Simulation summary

According to r2SCAN, RhLaSr2 (R3m, #160) has a field gradient Vzz (La) of -0.02 ×10²¹ V/m², a field gradient Vzz (Rh) of -2.70 ×10²¹ V/m² and a field gradient's asymmetry (Rh) of 0.00.